Simulation summary

Crystal & Symmetry & System & expt. & Method & E$_{vac}$ − E$_{F}$ [eV] \\
\hline
gallium antimonide (GaSb) & I$\bar{4}$m2 & (100) surface plane, 8.3 Å thick film & GaSb (F-43m): work function 4 eV (single crystal, (100) face, p-type) & RPBE+D3 & 4.3 \\
HfTaC2 & R-3m & (10-10) surface, 4.6 Å film & - & DFT-PBE & 4.3 \\
epsilon-TiH2 & I4/mmm & (101) surface, 5.0 Å film & - & DFT-PBE & 4.1 \\
(010) CaBAs surface & C2/m & 5.3 Å thick film & - & DFT-PBEsol & 3.2 \\